crystal & symmetry & case & theory & result \\
\hline
WTe2 & Pmn21 & -1% uniaxial strain along [010] & vdW-DF-C09 & density of states within about 0.4 eV of the Fermi level 0.259 states/eV per atom \\
Mo₃ReS₄Se₄ & No. 156 & (0001) plane strained biaxially by -2.25%, remaining dimensions unchanged & PBE+D3(BJ) & mean distance to the nearest neighbour 2.440 Å; shortest distance from Se to its first shell of neighbours 2.504 Å; longest distance from Se to its first shell of neighbours 2.512 Å \\